HSE06 gives the (110) surface of Co3Zn in P4/mmm (5.3 Å film) (remark: doubtful) an electron work function of 4.11 eV.
r2SCAN gives the neutral point defect Va$_\text{Rb}$ in ZnAuRbS$_{2}$ in Cmme, #67 (30-atom simulation cell) an average outward displacement of the defect's nearest neighbors of -0.005 Å and a largest displacement of a host atom of 0.386 Å.